Computed values

With DD-PBE0 on HSE06 geometries, we obtain for Ge(Al)-Mg(Al) in AlN (charge -1, spin 1/2, about C1 symmetry, nucleus: N with 3 Al at 1.87 to 1.89 Å and 1 Ge at 1.99 Å, 1.99 Å from the atom with the most spin) (remark: this charge is never the stable one) an isotropic hyperfine parameter A_iso of ¹⁴N of 77.5 MHz, a dipolar hyperfine coupling T of ¹⁴N (A∥ = A_iso + 2T) of 6.38 MHz, a quadrupolar coupling constant C_Q for nitrogen-14 of 1.43 MHz and a spin density integrated over the atom's Voronoi cell of 0.147 electrons.
Calculations on Li(Ga)-P(N) in GaN (charge +1, spin 1/2, about C1 symmetry, nucleus: N with 1 P at 1.75 Å, 2 Ga at 1.99 to 2.00 Å and 1 Li at 2.00 Å, 1.75 Å from the atom with the most spin) with PBEsol on HSE06 geometries (remark: this charge is never the stable one) yield an isotropic hyperfine parameter A_iso of ¹⁴N of 0.62 MHz, a dipolar hyperfine coupling T of ¹⁴N (A∥ = A_iso + 2T) of 2.76 MHz, a quadrupolar coupling constant C_Q for nitrogen-14 of 2.73 MHz and a spin density integrated over the atom's Voronoi cell of 0.053 electrons.